DFT results

* KEuMnH6 (potassium europium manganese hydride) (space group F-43m): r2SCAN meta-GGA electron effective mass m* 1.20 mₑ
* CaIn2I4 (calcium indium iodide) (space group C2/m): r²SCAN+rVV10 electron effective mass m* 1.10 mₑ
* BaCu2V2O8 (barium copper vanadium oxide) (space group I-42d): r2SCAN meta-GGA electron effective mass m* 20.00 mₑ
* AgZn3F8 (silver zinc fluoride) (space group Cm): r2SCAN meta-GGA electron effective mass m* 7.00 mₑ
* Ca2TiSiO6 (space group Fm-3m): r2SCAN meta-GGA electron effective mass m* 1.40 mₑ
* LiVRuSi (lithium vanadium ruthenium silicide) (space group F-43m): r2SCAN meta-GGA electron effective mass m* 0.60 mₑ
* Sr2ZnHfSe5 (strontium zinc hafnium selenide) (space group Cmc21): r²SCAN+rVV10 electron effective mass m* 0.47 mₑ
* As1 Cd2 F1 O4 (space group C2/c): r2SCAN meta-GGA electron effective mass m* 0.34 mₑ
* SrGdCrO4 (space group I4mm): r²SCAN+U electron effective mass m* 1.80 mₑ
* Pb2Cu(OH)2Cl3 (space group I41/acd): r²SCAN+rVV10 electron effective mass m* 0.81 mₑ
* KAgF3 (potassium silver fluoride) (space group Pnma): r2SCAN meta-GGA electron effective mass m* 0.99 mₑ
* Sr2ZnAs2 (strontium zinc arsenide) (space group Cmc21): r²SCAN+rVV10 electron effective mass m* 0.17 mₑ
* H3 K1 O8 S2 (space group P21/c): r2SCAN meta-GGA electron effective mass m* 0.57 mₑ
* C16H16O7 (space group Fdd2): r²SCAN+rVV10 electron effective mass m* 3.60 mₑ
* K2PuS3 (space group C2/m): r²SCAN+rVV10 electron effective mass m* 12.00 mₑ
* As1 Cs1 F6 Rb2 (space group P21/c): r2SCAN meta-GGA electron effective mass m* 2.50 mₑ
* LiYb2F7 (lithium ytterbium fluoride) (space group Cmm2): r2SCAN meta-GGA electron effective mass m* 35.00 mₑ
* C16H10N4O2 (space group P-1): r²SCAN+rVV10 electron effective mass m* 8.10 mₑ
* K2TlBiCl6 (potassium thallium bismuth chloride) (space group R3): r²SCAN+rVV10 electron effective mass m* 1.50 mₑ
* Na2TeO4 (space group Pbcn): r2SCAN meta-GGA electron effective mass m* 0.53 mₑ
* EuSnI4 (space group C2/m): r²SCAN+rVV10 electron effective mass m* 0.47 mₑ
* La2MoO5 (space group P4/m): r²SCAN+U electron effective mass m* 32.00 mₑ
* BaMgVF6 (barium magnesium vanadium fluoride) (space group P-31c): r²SCAN+U electron effective mass m* 0.56 mₑ
* LaZnFe2O6 (lanthanum zinc iron oxide) (space group Pm): r²SCAN+U electron effective mass m* 0.56 mₑ
* C5H3CoN8NaO2 (space group C2/c): r²SCAN+rVV10 electron effective mass m* 37.00 mₑ
* Au1 F3 H2 K6 (space group C2/m): r2SCAN meta-GGA electron effective mass m* 0.61 mₑ
* C16H12N2 (space group P21/c): r²SCAN+rVV10 electron effective mass m* 4.30 mₑ
* Cl2 Cu1 F2 K2 (space group Cmce): r2SCAN meta-GGA electron effective mass m* 8.50 mₑ
* Rb3K4NaCl8 (space group R-3m): r²SCAN+rVV10 electron effective mass m* 0.45 mₑ
* NaCa2CeO4 (sodium calcium cerium oxide) (space group I4/mmm): r²SCAN+U electron effective mass m* 0.76 mₑ
* Rb4Ce3YS8 (space group R-3m): r²SCAN+rVV10 electron effective mass m* 1.10 mₑ
* Ca2AlNbO6 (calcium aluminum niobium oxide) (space group I4/m): r2SCAN meta-GGA electron effective mass m* 1.50 mₑ